DFT results

Q: What does HSE06 give for CuAgB2Se4 (space group P222_1)?
A: The calculated band gap is 2.5 eV.

Task: estimate the DD-r2SCANH with spin-orbit coupling result for Na4OI2 (space group I4/mmm).
Answer: calculated band gap 5.2 eV